Calculated properties

BeO2Zn (Pmc21, orthorhombic) / r2SCAN meta-GGA / density-of-states mass of the electrons 0.38 mₑ / density-of-states mass of the holes 2.38 mₑ / electrons' least distance to the next band, among the states near their edge 3.62 eV / electron mass in the lightest direction 0.37 mₑ / electron mass in the heaviest direction 0.41 mₑ / distance from the electrons' edge to the other spin's 0.00 eV
K4MgAu7 (P-3m1) / r2SCAN meta-GGA / formation energy -0.32 eV per atom
GeO3Sn (R-3, rhombohedral) / DFT (PBEsol) / bulk modulus 39 GPa
TiMnAl (Imma), (103) surface / r2SCAN meta-GGA / work function 4.16 eV
RhSc4Sn4 (C2/m, monoclinic), V_Sn[0] center / r2SCAN meta-GGA / change of the net moment by a vacancy 0.00 μB
Cs2W2O7 (cesium ditungstate) (P21/c, monoclinic), Ba_Cs center / the study of a defect in HSE06 (with r²SCAN's lattice and size correction) / defect's donor level by HSE06, below the conduction-band bottom 0.49 eV / defect's deepest level by HSE06, from the nearer band edge 0.49 eV
Co3SiTi2 (P63/mmc, hexagonal), (20-23) slab / r2SCAN meta-GGA / surface energy 2.58 J/m²
BPd6Y2 (R-3m, rhombohedral) / r2SCAN meta-GGA / density 9.43 g/cm³ / cohesive energy 5.18 eV/atom / states at Fermi level 0.333 per eV per atom
9R-silicon carbide / r2SCAN meta-GGA / mean electron effective mass 0.37 electron masses [measured: SiC (phase not stated): electron mass 0.6 m_e (mean value)]
LaNiSi2 (Cmcm, orthorhombic) / r2SCAN meta-GGA / shear modulus 71 GPa / Young's modulus 177 GPa
CuGeTi (Pnma, orthorhombic), (112) slab / r2SCAN meta-GGA / work function 4.55 eV
O14P5Tb (P21/c, monoclinic) / HSE06 hybrid DFT (remark: 4f levels left out) / computed least direct gap 7.53 eV
InLiN (P-3m1, trigonal) / r2SCAN meta-GGA / shear modulus 61 GPa / Young's modulus 150 GPa
Ca2HfO6Ti (P21/c, monoclinic) / r2SCAN meta-GGA / net magnetic moment 0.00 μB per atom
Pd2TiZn (Fm-3m, cubic) / r2SCAN meta-GGA / bulk modulus 169 GPa
MgSnTe2 (R-3m, rhombohedral) / r²SCAN+rVV10 / density 5.67 g/cm³ / energy above competing phases 54 meV/atom / cohesive energy 3.18 eV/atom / states at Fermi level 0.02 per eV per atom
Ge4Ir4KNaZn2 (Pmma, orthorhombic) / r²SCAN+rVV10 / shear modulus 36 GPa / Young's modulus 89 GPa
O10P2Zn5 (I-42d, tetragonal) / r²SCAN+rVV10 / formation energy -1.99 eV per atom
KBaLuH6 (P-6m2) / HSE06 hybrid DFT / computed band gap 3.89 eV
CaI6K4 (R-3c, rhombohedral) / HSE06 hybrid DFT / computed least direct gap 4.89 eV
RbAg2VO4 (I-42m) / r²SCAN+rVV10 / mean electron effective mass 1.02 electron masses
CuNdO3 (C2/m, monoclinic) / HSE06 hybrid DFT (remark: 4f levels left out) / computed least direct gap 2.70 eV
Cu3GaAl8O15 (P1) / r2SCAN meta-GGA / volume 9.7 Å³ per atom
Ga2NTi2 (P-3m1, trigonal), (0001) slab / r²SCAN+rVV10 / surface energy 1.24 J/m²
CuAu-I-type platinum manganese, (112) slab / r2SCAN meta-GGA / surface energy 2.07 J/m²
GaIrLa2O6 (P21/c, monoclinic) / HSE06 hybrid DFT / computed band gap 3.11 eV
Li2HoYTe4 (P2/m) / HSE06 hybrid DFT (remark: 4f levels left out) / computed least direct gap 1.03 eV / computed band gap with spin-orbit coupling 0.76 eV
SnSe2 (tin diselenide) (Pnma, orthorhombic) / r²SCAN+rVV10 / bulk modulus 42 GPa
NiO48Sn3V16 (P1, triclinic) / HSE06 hybrid DFT / computed band gap 2.33 eV
CuLi2S4V (I-42m, tetragonal), (102) slab / r2SCAN meta-GGA / surface energy 0.33 J/m²
Bi2In3O8 (C2/m) / r2SCAN meta-GGA / bulk modulus 123 GPa
AlLaPt (Pnma, orthorhombic) / r2SCAN meta-GGA / shear modulus 29 GPa / Young's modulus 80 GPa